Computed values

At the PBE+D3(BJ) level, β-BiI [C2/m] shows a formation enthalpy of -0.5 eV per atom. As measured, it has a formation enthalpy of -13.33 kcal/mol (298 K).

According to DFT-LDA, rutile magnesium difluoride(110) [P4_2/mnm] (slab thickness = 13.1 Å) has an electron affinity (EA) of 3.4 eV.

At the optB88-vdW level, a Nb substitutional on Ti in S4SnTi [P2/m] (1 of 4 replaced) shows an average DOS within approximately ±0.4 eV of the Fermi level of 0.216 states/eV per atom.

According to GGA-PBEsol, a neutral Al vacancy (next to 1 Ag, 6 Al, 1 Co and 3 Cu) in CoAgCu2Al6 [P3m1] (30-atom cell) has an average nearest-neighbor outward relaxation at the defect site of -0.095 angstrom and a largest displacement magnitude among host-lattice atoms of 0.319 angstrom.

According to GGA-PBE, a neutral Pt monovacancy in Fe6NiPt [Fm-3m] (cell size N_atoms = 32) has an average DOS within approximately ±0.4 eV of the Fermi level of 1.173 states/eV per atom, a degree of spin polarisation around EF of -57.43 %, a total spin magnetic moment of the cell of 67.63 μB and a largest on-site spin moment of 2.683 μB.

At the GGA-PBE level, a Nb substitutional on Zr in monoclinic zirconium(IV) oxide (12.5% Nb doping) (remark: doubtful) shows a largest on-site spin moment of 0.395 μB.

At the GGA-PBE level, AsFeRe [P-62m] shows an average DOS within approximately ±0.4 eV of the Fermi level of 0.794 states/eV per atom, a degree of spin polarisation around EF of 5.25 % and a largest on-site spin moment of 0.342 μB.

At the PBE+D3(BJ) level, a 2D form of 6H-plumbous iodide (1-layer-thick film) shows an electron affinity (EA) of 3.7 eV.

According to GGA-PBEsol, Mn2NbO7V [Cm] has a bulk modulus B of 108 GPa.

According to PET-MAD-S 1.6 (machine-learned potential), a Nb substitutional on W in WO3 (tungstia) [P-42_1m] (1 of 8 replaced) has a substitution energy E_sub of -0.2 eV.

At the SevenNet-0+D3(BJ) (machine-learned potential) level, Br6GeMg [R3] shows a bulk modulus B of 13 GPa.

At the GGA-PBE level, a neutral Zr monovacancy in Cu5Zr [F-43m] (Zr-rich limit, 24-atom supercell) (remark: doubtful: it includes the strain energy of another functional's geometry) shows a formation energy of 3.1 eV.

According to PBE+D3(BJ), a Sb substitutional on Se (next to 3 Hf) in HfS2Se2Sn [P3m1] (12.5% Sb doping) has a computed energy gap between occupied and unoccupied states of 0.000 eV.

According to DFT-LDA, Br2Na4O [I4/mmm] has a computed band gap of 2.1 eV.

According to GGA-PBE, NbNiSi [P42/mmc] has an average DOS within approximately ±0.2 eV of the Fermi level of 1.047 states/eV per atom, a VRH shear modulus G of 39.02 GPa, a Hill Young's modulus EH of 108.2 GPa, a c11 of 228.0 GPa, a c12 of 141.7 GPa and a c13 of 119.2 GPa.

At the DFT-LDA level, the (100) surface of PbSiO4 [Pmn21] (9.0 Å film) shows a mean nearest-neighbour distance of 1.814 angstrom, a film thickness measured between the outermost atomic centers of 9.417 angstrom and a minimum atomic pair distance r_min of 1.627 angstrom.

According to GGA-PBE, AuCu2Sn(110) [Cmcm] (slab thickness = 10.0 Å) (remark: doubtful: it includes the strain energy of another functional's geometry) has a γ_surf of 0.5 J/m².

At the GGA-PBE level, orthorhombic distrontium germanide(110) (slab thickness = 6.6 Å) shows an electron work function of 2.8 eV.

At the GGA-PBE level, a Ge substitutional on P (site 3 of 3) in As2Ga2In3P3 [Cm] (1 of 9 replaced) shows a computed energy gap between occupied and unoccupied states of 0.000 eV.

According to PBEsol+D3, an As substitutional on S (site 1 of 3) in ZnS (zinc monosulfide) [R3m] (1 of 12 replaced) (remark: doubtful: the moment doesn't fit the electron count, so bands are partly filled on this k-mesh) has a total spin magnetic moment of the cell of 0.555 μB and a largest on-site spin moment of 0.245 μB.

At the DFT-LDA level, TiNiSi2 [P4/mmm] shows a bulk modulus B of 179 GPa.

At the GGA-PBEsol level, a neutral vanadium monovacancy in CNbV [P3m1] (27-atom cell, chemical potentials of the pure elements) shows a formation energy of 4.6 eV.

According to GGA-PBE, Ge2MnNi2 [Cmcm] has a volume of 14 Å3/atom.

At the RPBE level, the (11-20) surface of RhCo [P-6m2] (8.0 Å film) shows an average DOS within approximately ±0.2 eV of the Fermi level of 1.337 states/eV per atom, a degree of spin polarisation around EF of -32.24 % and a largest on-site spin moment of 2.077 μB.

At the GGA-PBEsol level, monoclinic ClKO3(010) (slab thickness = 11.2 Å) shows a γ_surf of 0.2 J/m².

At the GGA-PBEsol level, IMgPZn(11-20) [P3m1] (slab thickness = 6.4 Å) shows an electron affinity (EA) of 3.6 eV.

According to DFT-LDA, AlMoTi2(110) [Fm-3m] (slab thickness = 8.9 Å) has a γ_surf of 2.4 J/m².

According to GGA-PBE, AuCuI2(11-20) [P3m1] (slab thickness = 8.9 Å) has a computed smallest direct gap of 1.875 eV.

According to GGA-PBEsol, rock-salt InN [Fm-3m] has a length of lattice vector a of 4.650 angstrom, a ρ of 8.509 g/cm³, a mean nearest-neighbour distance of 2.325 angstrom and a minimum atomic pair distance r_min of 2.325 angstrom. When InN (wurtzite, P63mc) is measured, the density is 6810 kg/m³ (300 K).

At the GGA-PBE level, neutral S on the Se site (site 2 of 2) in Cd5SSe4 [Imm2] (30-atom cell, chemical potentials of the pure elements) shows a formation energy of 0.0 eV.

At the GGA-PBEsol level, WMo3 [P2/m] shows a length of lattice vector a of 2.715 angstrom, a lattice parameter b of 4.443 angstrom, a c lattice constant of 5.204 angstrom, a ρ of 12.67 g/cm³, a mean nearest-neighbour distance of 2.713 angstrom and a mean bond length at the Mo site for 8-fold coordination of 2.717 angstrom.

According to GGA-PBEsol, CoRu3(001) [C2/m] (slab thickness = 4.6 Å) has an electron work function of 5.0 eV.